Simulation summary

| Formula | Method | Remark | Electron barrier height [eV] | Hole barrier height [eV] |
|---|---|---|---|---|
| orthorhombic SrZrO3 (010) contacted by fcc Al (100), lattice match 3 | r2SCAN+rVV10 with HSE06 band edges | this method failed a lab check: a barrier's change between two metals on one substrate | 1.03 | 4.27 |
| cubic ZnS (110) contacted by monoclinic NbSb2 (20-1) | r2SCAN+rVV10 with HSE06 band edges | this method failed a lab check: a barrier's change between two metals on one substrate | 1.75 | 1.65 |
| orthorhombic AlGaN2 (100) [wurtzite (11-20)] contacted by anti-ThCr2Si2-type Gd2BiO2 (101) | r2SCAN+rVV10 with HSE06 band edges | this method failed a lab check: a barrier's change between two metals on one substrate; 4f levels left out | 1.21 | 3.18 |
| rhombohedral CsGeI3 (11-20) contacted by fcc Au (110), lattice match 2 | r2SCAN+rVV10 with HSE06 band edges | this method failed a lab check: a barrier's change between two metals on one substrate | 1.14 | -0.0752 |